compound; case; theory; remark; Fermi-referenced Mo 3d5/2 XPS binding energy calibrated to a single measured peak [eV]; Mo 3d5/2 core-level shift with respect to the substrate line [eV]
clean Mo(110); Mo atom (bonded to 2 O and 2 Cl, and to 2 Mo of the surface) of intact adsorbed MoO2Cl2, θ = 0.89 nm⁻²; PBEsol ΔSCF on r²SCAN+rVV10 geometries; "its lab check passed, but had no case like this; partly dissociated, with a bond stretched by over 18%; at best metastable, as a reacted form is lower; less sure for a transition metal in a compound"; 228.09; 0.20